Simulation summary

HSE12 run on Pt10PbGe (space group P-1) finished: calculated bandgap = 0.00 eV
GGA-PBEsol run on Sc2CoIn (space group P4/mmm), (100)-plane biaxial strain: -1% finished: calculated bandgap = 0.00 eV
HSE06 hybrid DFT run on LaYPt2 (space group Amm2), (001)-plane biaxial strain: +1.6% finished: calculated bandgap = 0.00 eV
GGA-PBEsol run on PdNiAgSn (space group I-4m2), lattice fixed to that of PdNiCuSn finished: calculated bandgap = 0.00 eV